DFT results

transition-state theory on ωB97M-V//r²SCAN+rVV10 with a CCSD(T) cluster correction run on α-cristobalite SiO2(101), θ(F) = 4.9 nm⁻², ligand transfer F* + GeCl4 → Cl* + GeFCl3, which hands Cl to a top Si atom (originally bonded to 3 O and 1 F), 1.63 nm^2 surface supercell (remark: r2SCAN+rVV10 missed its lab check on barriers) finished: common logarithm of the reaction frequency per free site in s⁻¹ at 150 °C, gas supplied at 1 Torr = -23.5, common logarithm of the reaction frequency per free site in s⁻¹ at 250 °C, gas supplied at 1 Torr = -18.8, common logarithm of the reaction frequency per free site in s⁻¹ at 350 °C, gas supplied at 1 Torr = -15.7, log10 of the surface reaction rate constant in s⁻¹ at 150 °C, from the adsorbed state = -16.3, log10 of the surface reaction rate constant in s⁻¹ at 250 °C, from the adsorbed state = -11.0, log10 of the surface reaction rate constant in s⁻¹ at 350 °C, from the adsorbed state = -7.3
transition-state theory on HSE06-D3(BJ)//r²SCAN+rVV10 with a ωB97M-V cluster correction run on Si(111) with a monolayer of H (one on each outermost Si atom), etch step (*Si)3Si• + COF2(g) → (*Si)3SiF + COF(g) (the dangling bond taking F from COF2), supercell cross-section 1.15 nm² (remark: r2SCAN+rVV10 missed its lab check on barriers; a lower path may exist; semilocal DFT tends to lower or remove radicals' barriers) finished: decadic logarithm of the barrier-crossing frequency per vacant site in s⁻¹ from the gas at 1 Torr and 25 °C = -19.1, decadic logarithm of the barrier-crossing frequency per vacant site in s⁻¹ from the gas at 1 Torr and 250 °C = -9.6, decadic logarithm of the barrier-crossing frequency per vacant site in s⁻¹ from the gas at 1 Torr and 600 °C = -4.4, log10 k (k in s⁻¹, reaction from the adsorbed state, 25 °C) = -10.8, log10 k (k in s⁻¹, reaction from the adsorbed state, 250 °C) = -0.6